We ran r²SCAN on Nb5Ta4W (#123) and found that its resistivity times mean free path along worst axis is 7.59 ×10⁻¹⁶ Ω m².